According to DD-PBE0 on HSE06 geometries, Be on Ga's site next to interstitial F in wurtzite GaN (P63mc) (charge -1, spin 1/2, about Cs symmetry) has a total net spin on beryllium atoms of 0.00 electrons, a total net spin on fluorine atoms of 0.11 electrons, a total net spin on gallium atoms of 0.00 electrons and a total net spin on nitrogen atoms of 0.89 electrons.